Calculated properties

a free-standing (110) film of 6 cation layers cut from rutile (P42/mnm) TiO2, 2×1 cell, bare, doped with 2 Sc for Ti and 1 O vacancy per 38 Å² cell, dopants in the second cation layer by r2SCAN+rVV10 (remark: not checked against measurements) => solution energy (taking up bixbyite Sc2O3 and giving off rutile TiO2) 0.959 eV per Sc, ΔE_vac(doped) − ΔE_vac(undoped) with ΔE_vac taken as dopant-side face minus far face -0.49 eV
isolated slab of 7 cation layers cleaved from bulk α-Al2O3 (corundum, R-3c) along the (0001) plane, indexed on a 4.8 × 4.8 × 13.0 Å cell, 2×2 cell, bare, doped with 1 Sc for Al per 78 Å² cell, dopants in the second cation layer by one-shot HSE06 on r2SCAN+rVV10 orbitals and geometries (remark: not checked against measurements) => solution energy (taking up bixbyite Sc2O3 and giving off corundum) 0.953 eV per Sc
a free-standing (10-10) film of 6 cation layers cut from wurtzite (P63mc) GaN, 2×1 cell, bare, doped with 1 Sc for Ga per 33 Å² cell, dopants in the second cation layer by LDA on r2SCAN+rVV10 geometries (remark: not checked against measurements) => solution energy (taking up rock-salt ScN and giving off wurtzite GaN) 1.072 eV per Sc, ΔE_vac(doped) − ΔE_vac(undoped) with ΔE_vac taken as dopant-side face minus far face -0.20 eV